{"compound": "Rb₂ZrBi₂", "space_group": "Ibam, #72", "method": "r2SCAN+rVV10", "quadrupole coupling size (Zr) [MHz]": 27.8, "highest NQR line (Zr) [MHz]": 8.35, "field gradient Vzz (Bi) [×10²¹ V/m²]": 36.8, "field gradient's asymmetry (Bi)": 0.17, "quadrupole coupling size (Bi) [MHz]": 376, "highest NQR line (Bi) [MHz]": 62.5}
{"compound": "C26H28CoN4O12", "space_group": "P-1", "method": "r2SCAN+rVV10", "bulk modulus [GPa]": 20}
{"compound": "Mg₂CoIrAs₂", "space_group": "Ibam, #72", "method": "r2SCAN", "resistivity times mean free path along worst axis [×10⁻¹⁶ Ω m²]": 57.8}
{"compound": "Cs₆ScS₄", "space_group": "P6₃mc, #186", "method": "r2SCAN+rVV10", "nearest neighbours (Sc–S) [Å]": 2.46, "nearest neighbours (Cs–S) [Å]": 3.52}
{"compound": "CsCr₅Te₈", "space_group": "C2/m, #12", "method": "r2SCAN+rVV10", "remark": "metallic, and in good metals electrons carry most of the heat", "bulk over shear modulus": 1.81, "longitudinal sound speed [km/s]": 3.41, "transverse sound speed [km/s]": 1.92, "mean sound speed [km/s]": 2.14, "Debye temperature [K]": 211, "minimum lattice thermal conductivity [W/(m K)]": 0.44}
{"compound": "NbIr₃", "space_group": "P6₃/mmc, #194", "method": "r2SCAN", "interband ε2 (0.5 eV)": 33, "interband ε2 (0.75 eV)": 26, "interband ε2 (1 eV)": 26, "interband ε2 (1.25 eV)": 20, "interband ε2 (1.5 eV)": 26, "interband ε2 (2 eV)": 30}
{"compound": "Ca2MgRhO6", "space_group": "C2/m", "method": "r2SCAN", "Curie Weiss temperature [K]": -227}
{"compound": "Cd₂UTcO₈", "space_group": "Cmmm, #65", "method": "HSE06", "calculated band gap [eV]": 1.83}
{"compound": "Mn₂CoNi", "space_group": "P4/mmm, #123", "method": "r2SCAN", "wavelength (dip in reflectance) [nm]": 530, "reflectance (dip in reflectance) [%]": 46}
{"compound": "CuSc₅S₈", "space_group": "F4̄3m, #216", "method": "r2SCAN", "electron density of states mass [m_e]": 1.4, "effective density of conduction states at 300 K [per cm³]": 4.1e+19, "distance to the next conduction band [eV]": 0.00, "hole mass [m_e]": 2.4, "hole density of states mass [m_e]": 6.5, "effective density of valence states at 300 K [per cm³]": 4.1e+20}
{"compound": "RaPt2S4", "space_group": "P21/m", "method": "HSE06", "calculated band gap [eV]": 2.15}
{"compound": "Rb2SnAs2", "space_group": "Ibam", "method": "r2SCAN+rVV10 shifted to the HSE06 gap", "refractive index at long wavelengths": 2.54, "electronic permittivity": 6.47, "refractive index at 589 nm": 3.10, "birefringence at long wavelengths": 0.341, "birefringence at 589 nm": 0.325, "onset of direct absorption at 1 per μm [eV]": 1.96}